trigonal As2CaCu2Mg (space group P-3m1, #164) was studied in DFT-r2SCAN, where its ρ_calc equals 5.222 g/cm^3, its average nearest-neighbor distance equals 2.573 Å, its lattice parameter a equals 4.118 Å, its unit-cell edge length c equals 7.389 Å and its average As-site bond length (3 nearest neighbors) equals 2.395 Å.
Within DFT-PBEsol, orthorhombic Au2La (space group Cmmm, #65) is found to have a ρ_calc of 12.70 g/cm^3, an average nearest-neighbor distance of 2.907 Å, a lattice parameter a of 4.734 Å, a lattice parameter b of 8.177 Å, a unit-cell edge length c of 3.599 Å and an average La-site bond length (14 nearest neighbors) of 3.316 Å.
Within DFT-r2SCAN, Co4CuIn3 (space group P3m1) is found to have a ρ_calc of 8.598 g/cm^3, an average nearest-neighbor distance of 2.571 Å, a lattice parameter a of 2.965 Å, a unit-cell edge length c of 16.33 Å and an average Co-site bond length (12 nearest neighbors) of 2.793 Å.
monoclinic AlAsPY (space group Cm, #8) was studied in DFT-r2SCAN, where its ρ_calc equals 3.924 g/cm^3, its average nearest-neighbor distance equals 2.457 Å, its lattice parameter a equals 14.28 Å, its lattice parameter b equals 4.040 Å, its unit-cell edge length c equals 6.659 Å and its β (conventional cell) equals 102.3 degrees.
La2AgPb (space group Fm-3m) was studied in DFT-r2SCAN, where its ρ_calc equals 8.148 g/cm^3, its average nearest-neighbor distance equals 3.398 Å, its lattice parameter a equals 7.848 Å and its average Pb-site bond length (8 nearest neighbors) equals 3.398 Å.
tetragonal InNiSc2 (space group P4/mmm, #123) was studied in DFT-r2SCAN, where its ρ_calc equals 5.744 g/cm^3, its average nearest-neighbor distance equals 2.837 Å, its lattice parameter a equals 3.242 Å, its unit-cell edge length c equals 7.246 Å and its average In-site bond length (12 nearest neighbors) equals 3.160 Å.
Within DFT-PBEsol, NaAgTe (space group Cmme) is found to have a ρ_calc of 4.676 g/cm^3, an average nearest-neighbor distance of 2.799 Å, a lattice parameter a of 7.795 Å, a lattice parameter b of 9.478 Å, a unit-cell edge length c of 4.969 Å and an average Te-site bond length (2 nearest neighbors) of 2.622 Å.
Within DFT-r2SCAN, trigonal Al3CoNi (space group P3m1, #156) is found to have a ρ_calc of 4.909 g/cm^3, an average nearest-neighbor distance of 2.409 Å, a lattice parameter a of 3.993 Å, a unit-cell edge length c of 4.865 Å and an average Co-site bond length (11 nearest neighbors) of 2.518 Å.